Calculated properties

crystal  case  theory  remark  result
H2Se adsorbed on bare monoclinic ZrO2(-111)  coverage 0.75 per nm², intact  HSE06-D3//r2SCAN+rVV10  not checked against measurements; at best metastable, as a reacted form is lower in r2SCAN+rVV10  adsorbate binding energy E_b (more negative = stronger binding) -0.75 eV
MoCl5 on CO/Mo(110) at a precoverage of 10.7 CO/nm²  in-plane cell area 1.12 nm²  RPBE//rev-vdW-DF2  the same calculation in rev-vdW-DF2 missed its lab check on clean surfaces; an adsorbed state may be short-lived; only a state on top of the layer, and a chemisorbed one may have been missed; it may split as it lands  adsorption energy ΔE_ads (exothermic negative) 0.14 eV
aniline adsorbed on α-quartz SiO2(10-10) with 7.6 vicinal silanols per nm²  coverage 0.76 per nm², intact  RPBE-D3//r2SCAN+rVV10  the same calculation in r2SCAN+rVV10 missed its lab check  adsorbate binding energy E_b (more negative = stronger binding) -0.69 eV
atomic N adsorbed on Si(111), with one OH on each top Si atom  adsorbate density 0.87 nm^-2  rev-vdW-DF2//r2SCAN+rVV10  not checked against measurements; a self-trapped state could be lower; the gap nearly closes, so it's sensitive to the cell and method; an idealized termination; a bond of the surface opens  adsorbate binding energy E_b (more negative = stronger binding) -4.87 eV; adsorption energy relative to ½ N2 0.29 eV